Simulation summary

Q: What does HSE06 ΔSCF on r²SCAN+rVV10 geometries give for a Cl atom (bonded to Hf; one of 4 alike) of intact adsorbed HfCl4 on Si(100)-(2×1), with one F on each dimer atom (coverage 0.85 per nm²) (remark: not checked against measurements; at best metastable, as a reacted form is lower)?
A: The Cl 2p3/2 core-level shift with respect to Hf-bound Cl in gaseous HfCl$_{4}$ is -1.12 eV.